First-principles data

1. amorphous phase of In-Ga-Zn-O with 5:1:6 cation stoichiometry, Ga atom (bonded to 4 O at 1.84 to 1.85 Å), no defects, quench #7: r2SCAN with semicore states (remark: such values missed their lab check; a learned potential made the glass) ⁷¹Ga quadrupolar coupling constant C_Q 15.0 MHz
2. slab model of the monoclinic Hf$_{0.5}$Zr$_{0.5}$O$_{2}$ ($\bar{1}$11) surface (P21/c, free-standing, 6 cation layers), Hf/Zr alternating planes, bare surfaces, 2 Sm_Hf and 1 V_O per 44 Å² cell, dopants in the central layers: r2SCAN+rVV10 (remark: not checked against measurements) average effective coordination number of Sm 6.6, mean distance from Sm to its bonded neighbours 2.325 Å, average Bader charge of Sm 2.13 e, distance between the two closest Sm atoms 3.64 Å, min. V_O–Sm spacing 1.82 Å, mean Δ(bond vector) far from dopants 0.06 Å
3. Ni [Fm$\bar{3}$m, cubic], under [111] uniaxial tensile stress: r2SCAN (remark: past the first instability in PBEsol) tensile stress (true) at 15% extension 32.5 GPa, tensile stress (true) at 17.5% extension 34.4 GPa, tensile stress (true) at 20% extension 35.3 GPa, tensile stress (true) at 22.5% extension 35.9 GPa, tensile stress (true) at 25% extension 36.0 GPa, tensile stress (true) at 27.5% extension 35.2 GPa
4. w-AlN, Y dopant on an Al site adjacent to an O dopant on a N site ($\mathrm{Y_{Al}}$–$\mathrm{O_{N}}$), spin-1/2 center with charge 0 and roughly C1 symmetry: r2SCAN on HSE06 geometries (remark: this charge is never the stable one) integrated spin density summed over all Al sites 0.42 electrons, integrated spin density summed over all N sites 0.28 electrons, integrated spin density summed over all O sites 0.08 electrons, integrated spin density summed over all Y sites 0.23 electrons
5. N/α-quartz SiO$_{2}$(0001) (single adatom, bare siloxane-terminated surface): r2SCAN+rVV10 closest O separation at the diffusion saddle point (lowest-barrier hop) 3.04 Å, adatom height at the transition state of the easiest hop, relative to the clean surface's outermost atom 2.73 Å, Bader charge at the saddle point for the most favorable hop 0.00 e, abs(μ$_{spin}$) on the adatom (Hirshfeld, easiest-hop saddle) 2.95 Bohr magnetons
6. c-BN:Ge (F-43m) with Ge_B on 1.56% of B sites, 1.3×10²¹ cm⁻³, regularly spaced neutral dopants, constrained to the pristine r2SCAN cell, no SO coupling: LAK on r2SCAN geometries (remark: not checked against measurements) E$_{F}$ − E$_{CBM}$ of the pure host at equal electron concentration with a homogeneous compensating background charge 0.468 eV
7. theta-Al$_{2}$O$_{3}$ [C2/m, monoclinic], Hf dopant on an Al site adjacent to a Ga dopant on an Al site ($\mathrm{Hf_{Al}}$–$\mathrm{Ga_{Al}}$), charge 0, spin 1/2, on the Al site with 4 O at a mean 1.77 Å and the Al site with 6 O at a mean 1.93 Å, about C1 symmetry, nucleus: Al with 6 O at 1.80 to 2.01 Å, 4.42 Å from the atom with the most spin: HSE06 (remark: this charge is never the stable one; the isotropic part lacks core polarization) principal ²⁷Al hyperfine coupling of smallest magnitude 31.1 MHz, aluminum-27 A-tensor principal value ranked second by magnitude 31.3 MHz, largest-magnitude principal value of the ²⁷Al hyperfine tensor 36.6 MHz
8. P [Cmce, orthorhombic], black-phosphorus type, lattice parameters a < c < b, tensile strain along [100] with other stresses relaxed: optB88-vdW tensile stress (true) at 1% extension 1.41 GPa, tensile stress (true) at 2.5% extension 3.28 GPa, tensile stress (true) at 5% extension 5.72 GPa, tensile stress (true) at 7.5% extension 7.51 GPa, tensile stress (true) at 10% extension 9.17 GPa, tensile stress (true) at 12.5% extension 10.8 GPa